{"compound": "N(CH3)2 adsorbed on the Ni/Si-terminated NiSi(111) surface", "method": "RPBE//rev-vdW-DF2", "remark": "the same calculation in rev-vdW-DF2 missed its lab check", "formation energy relative to CH4(g), NH3(g) and H2(g) [eV]": 1.65}
{"compound": "clean Co(0001)", "system": "surface Co atom (bonded to 9 Co, and to 2 O of the adsorbate; 0.2 Å above the adsorbate-free surface's top heavy atom) beside reacted H2O2 (split into 2 × OH (on Co)), θ = 1.19 nm⁻²", "method": "r²SCAN on r²SCAN+rVV10 geometries", "remark": "other products may be lower", "ground-state partial charge on Co from Bader analysis [e]": 0.38, "Bader charge of Co with the core hole (hole charge included) [e]": 0.22, "m_spin at the Co site (ground state) [Bohr magnetons]": 1.99, "Co local spin moment in the core-ionized state [Bohr magnetons]": 0.69}